According to r²SCAN+rVV10, a hexagonal CdSe (10-10)/ScTaO4 (11-1) junction has an ideal work of separation of 0.513 J/m2, a shortest film–substrate distance of 2.32 Å and an interfacial dipole shift of 0.363 eV.
At the r²SCAN+rVV10 with HSE06 band edges level, ZrS3/Bi2Te3 bilayer (remark: this method failed a lab check: barrier for holes) shows a valence-band edge of Bi2Te3 above that of ZrS3 of 0.976 eV.
At the r²SCAN+rVV10 with HSE06 band edges level, the SnSe (100) (Pnma)/BaCu2Se2 (101) interface, lattice match 2 shows a valence-band edge of SnSe above that of BaCu2Se2 of -0.423 eV and a conduction-band edge of SnSe above that of BaCu2Se2 of -1.13 eV.
According to r2SCAN meta-GGA, BiMg9In15Sn7N32 (100) [Cm, #8] has a surface energy σ of 1.34 J/m2.
According to r²SCAN+rVV10, Fm-3m KBr(110) on Cmc21 HfGeTe4(010) has an ideal work of separation of 0.159 J/m2, a shortest film–substrate distance of 3.29 Å and an interfacial dipole shift of -0.419 eV.
At the r2SCAN meta-GGA level, Gd on top of ZnS (110) shows an interfacial energy γ of -4.33 J/m2.
According to r²SCAN+rVV10 with HSE06 band edges, the LiCl (100)/NiSi3P4 (102) interface has a valence-band edge of LiCl above that of NiSi3P4 of -2.49 eV and a conduction-band edge of LiCl above that of NiSi3P4 of 4.49 eV.
According to r²SCAN+rVV10, Cd5OS4 [P-4m2, #115] has an enthalpy of formation of -0.85 eV atom⁻¹.
At the r²SCAN+rVV10 level, a CrB (010)/FeCo (110) junction shows an ideal work of separation of 5.45 J/m2, a shortest film–substrate distance of 2.03 Å and a contact potential of 0.0270 eV.
At the r2SCAN meta-GGA level, Ta8CoSi3 [P4/nnc] shows an enthalpy of formation of -0.53 eV atom⁻¹.
According to r²SCAN+rVV10, a 4H SiC (11-20)/Nb2O5 (100) junction has an ideal work of separation of 2.57 J/m2, a shortest film–substrate distance of 1.67 Å and an interfacial dipole shift of -0.162 eV.
According to r²SCAN+rVV10, I4/mcm Mo2B(001) on Fd-3m Si(100) (remark: this method failed a lab check: work of separation) has an ideal work of separation of 4.10 J/m2.
At the r²SCAN+rVV10 level, a SrF2 (110)/Ca3WO6 (001) junction, lattice match 3 shows an ideal work of separation of 0.930 J/m2, a shortest film–substrate distance of 2.22 Å and an interfacial dipole shift of -0.478 eV.
At the r2SCAN meta-GGA level, Mo2Ni3P [Fd-3m, #227] shows an average volume per atom of 13.5 A^3/atom.
According to r²SCAN+rVV10 with HSE06 band edges, the MgWO4 (110)/CuBSe2 (110) interface has a valence-band edge of MgWO4 above that of CuBSe2 of -3.53 eV and a conduction-band edge of MgWO4 above that of CuBSe2 of -1.06 eV.
According to r²SCAN+rVV10 with HSE06 band edges, the Y2SiO5 (20-1)/Lu2SiO5 (20-1) interface has a valence-band edge of Y2SiO5 above that of Lu2SiO5 of -0.117 eV and a conduction-band edge of Y2SiO5 above that of Lu2SiO5 of -0.0738 eV.